Computed values

r²SCAN gives RuMnHf$_2$ in No. 225 a mean Bader charge on hafnium atoms of 1.35 e, a mean Bader charge on manganese atoms of -0.67 e and a mean Bader charge on ruthenium atoms of -2.03 e.
r²SCAN+rVV10 predicts that NpCaK$_2$Te$_4$ in No. 10 has a mean Bader charge on potassium atoms of 0.79 e, a mean Bader charge on calcium atoms of 1.47 e, a mean Bader charge on neptunium atoms of 1.75 e and a mean Bader charge on tellurium atoms of -1.20 e.
r²SCAN predicts that IrMnTi$_2$ in No. 123 has a mean Bader charge on titanium atoms of 1.37 e, a mean Bader charge on manganese atoms of -1.06 e and a mean Bader charge on iridium atoms of -1.68 e.
r²SCAN predicts that TiTa2AlC2 in P63/mmc has a mean Bader charge on titanium atoms of 1.74 e, a mean Bader charge on tantalum atoms of 1.10 e, a mean Bader charge on aluminum atoms of -0.12 e and a mean Bader charge on carbon atoms of -1.91 e.
r²SCAN gives Pt$_4$Ca$_2$GeSb$_3$ in No. 115 a mean Bader charge on calcium atoms of 1.47 e, a mean Bader charge on platinum atoms of -1.09 e, a mean Bader charge on germanium atoms of 0.28 e and a mean Bader charge on antimony atoms of 0.38 e.
r²SCAN predicts that Fe$_3$MnTi$_2$ in No. 194 has a mean Bader charge on titanium atoms of 1.25 e, a mean Bader charge on manganese atoms of -0.41 e and a mean Bader charge on iron atoms of -0.69 e.
r²SCAN predicts that Co$_4$Mn$_3$V in No. 139 has a mean Bader charge on vanadium atoms of 1.04 e, a mean Bader charge on manganese atoms of 0.43 e and a mean Bader charge on cobalt atoms of -0.58 e.
r²SCAN gives AlCoCrB$_2$ in No. 38 a mean Bader charge on chromium atoms of 0.39 e, a mean Bader charge on cobalt atoms of -0.18 e, a mean Bader charge on aluminum atoms of 1.71 e and a mean Bader charge on boron atoms of -0.96 e.
r²SCAN+rVV10 gives Cu$_2$SrBa in No. 187 a mean Bader charge on barium atoms of 0.84 e, a mean Bader charge on strontium atoms of 0.81 e and a mean Bader charge on copper atoms of -0.83 e.
r²SCAN predicts that Au$_2$MgSr in No. 62 has a mean Bader charge on strontium atoms of 1.44 e, a mean Bader charge on magnesium atoms of 1.51 e and a mean Bader charge on gold atoms of -1.48 e.
r²SCAN gives GaPdNb$_2$ in No. 123 a mean Bader charge on niobium atoms of 0.68 e, a mean Bader charge on palladium atoms of -1.05 e and a mean Bader charge on gallium atoms of -0.30 e.
r²SCAN predicts that Zn$_2$YCa$_2$ in No. 127 has a mean Bader charge on calcium atoms of 1.28 e, a mean Bader charge on yttrium atoms of 0.59 e and a mean Bader charge on zinc atoms of -1.58 e.
r²SCAN gives Mo3Rh5 in Amm2 a mean Bader charge on molybdenum atoms of 0.78 e and a mean Bader charge on rhodium atoms of -0.47 e.
r²SCAN predicts that Zn2InGa4 in Immm has a mean Bader charge on zinc atoms of 0.06 e, a mean Bader charge on indium atoms of 0.32 e and a mean Bader charge on gallium atoms of -0.11 e.
r²SCAN+U gives CrCaP$_4$O$_{12}$ in No. 15 a mean Bader charge on calcium atoms of 1.68 e, a mean Bader charge on chromium atoms of 1.59 e, a mean Bader charge on phosphorus atoms of 3.89 e and a mean Bader charge on oxygen atoms of -1.57 e.
r²SCAN+rVV10 gives Mg(SCN)2·4H2O in P21/c a mean Bader charge on nitrogen atoms of -1.48 e, a mean Bader charge on hydrogen atoms of 0.61 e, a mean Bader charge on magnesium atoms of 1.78 e, a mean Bader charge on carbon atoms of 0.59 e, a mean Bader charge on oxygen atoms of -1.28 e and a mean Bader charge on sulfur atoms of 0.11 e.
r²SCAN gives BaBr$_2$O$_6$ in No. 43 a mean Bader charge on barium atoms of 1.72 e, a mean Bader charge on bromine atoms of 2.14 e and a mean Bader charge on oxygen atoms of -1.00 e.
r²SCAN predicts that CuTb3SiS7 in No. 173 has a mean Bader charge on terbium atoms of 1.97 e, a mean Bader charge on copper atoms of 0.38 e, a mean Bader charge on silicon atoms of 2.72 e and a mean Bader charge on sulfur atoms of -1.29 e.
r²SCAN+rVV10 gives CoNiP$_2$S$_6$ in No. 5 a mean Bader charge on nickel atoms of 0.85 e, a mean Bader charge on cobalt atoms of 1.00 e, a mean Bader charge on phosphorus atoms of 1.19 e and a mean Bader charge on sulfur atoms of -0.71 e.
r²SCAN+rVV10 predicts that C$_8$H$_7$FO$_2$ in No. 14 has a mean Bader charge on carbon atoms of 0.24 e, a mean Bader charge on hydrogen atoms of 0.17 e, a mean Bader charge on oxygen atoms of -1.21 e and a mean Bader charge on fluorine atoms of -0.69 e.
r²SCAN+rVV10 predicts that C$_{22}$H$_{26}$Br$_2$CuN$_2$O$_4$ in No. 2 has a mean Bader charge on nitrogen atoms of -0.71 e, a mean Bader charge on hydrogen atoms of 0.07 e, a mean Bader charge on copper atoms of 1.15 e, a mean Bader charge on carbon atoms of 0.12 e, a mean Bader charge on oxygen atoms of -0.99 e and a mean Bader charge on bromine atoms of -0.10 e.
r²SCAN predicts that Cu$_4$Ni$_3$Fe in No. 12 has a mean Bader charge on iron atoms of 0.41 e, a mean Bader charge on nickel atoms of -0.12 e and a mean Bader charge on copper atoms of -0.01 e.
r²SCAN gives AlPt$_6$Ba$_2$Si in No. 166 a mean Bader charge on barium atoms of 1.38 e, a mean Bader charge on platinum atoms of -1.02 e, a mean Bader charge on aluminum atoms of 2.04 e and a mean Bader charge on silicon atoms of 1.33 e.
r²SCAN predicts that LiPO$_2$F$_2$ in No. 15 has a mean Bader charge on lithium atoms of 0.91 e, a mean Bader charge on phosphorus atoms of 3.92 e, a mean Bader charge on oxygen atoms of -1.59 e and a mean Bader charge on fluorine atoms of -0.83 e.